## HfSi6C7 in R3m
DFT-PBEsol results
volume: 11.0 Å³ per atom

## K4AgAuBi2 in C2/m, -1% isotropic strain within the (100) plane
LAK results
hole mass (harmonic mean over directions): 1.288 m_e

## B4NP2As in Amm2, at 4 GPa
DFT-PBEsol results
volume: 10.4 Å³ per atom

## ordered Zr0.5Hf0.5O2 in P-4m2, at the lattice parameters of ZrTiO4
DFT-PBE results
calculated band gap: 4.39 eV

## ordered Si0.5Ge0.5 in P3m1
PET-MAD-S 1.6 (machine-learned potential) results
volume: 21.4 Å³ per atom

## zinc blende YN
DFT-PBE results
formation energy: -1.48 eV per atom
experimental value: YN (fcc, Fm-3m): formation enthalpy = -71.5 kcal/mol (298 K)

## PdNb2S6, 2D slab, +1.2% equibiaxial in-plane strain
DFT-PBE results
mean distance to the nearest neighbour: 2.421 Å
height between the outermost atoms: 3.616 Å
shortest distance from Nb to its first shell of neighbours: 2.495 Å
longest distance from Nb to its first shell of neighbours: 2.628 Å

## CdHfMoO6 in P312
PET-MAD-S 1.6 (machine-learned potential) results
volume: 12.7 Å³ per atom

## Y2GaScP4 in P3m1, under 3 GPa
DFT-PBE results
volume: 24.7 Å³ per atom

## InAg3O2 in Pmma
PBEsol+U results
calculated band gap: 0.00 eV

## rutile GeO2 in P42/mnm
PBE+D3(BJ) results
bulk modulus: 216 GPa
experimental value: bulk modulus = 257.6 GPa (rutile structure, 298 K, adiabatic)

## AuAlO2 in P3m1
PBE+D3(BJ) results
lattice constant a: 2.996 Å
lattice constant c: 6.555 Å
density: 8.338 g/cm³
mean distance to the nearest neighbour: 1.895 Å